Q: What does r2SCAN+U give for strontium vanadium fluoride (SrVF6) (Fm-3m) (element: K)?
A: The mean potential for potassium intercalation is 3.55 V.

Q: What does r2SCAN+U give for calcium vanadium fluoride (CaVF6) (Fm-3m) (element: K)?
A: The mean potential for potassium intercalation is 3.79 V.

Q: What does r2SCAN+U give for potassium iron oxide (KFe4O7) (P312) (element: K)?
A: The mean potential for potassium intercalation is 3.25 V.